Computed values

[r2SCAN+rVV10] single Mo adatom on a monolayer of Mo adopting the in-plane lattice of Ru(0001) (remark: this method missed its lab check on metal adatoms; the added element's arrangement is assumed): adsorption energy from the free atom (negative if bound) = -5.017 eV